| Crystal | Functional | Remark | Density [g/cm³] | Young's modulus [GPa] | Mean coordination of the cations | Mean bond length [Å] | Formation energy [eV/atom] |
|---|---|---|---|---|---|---|---|
| In0.65Ga0.2Al0.15O1.5 glass | r²SCAN+rVV10 | a learned potential made the glass | 6.076 | 110.929 | 5.230 | 2.063 | -2.031 |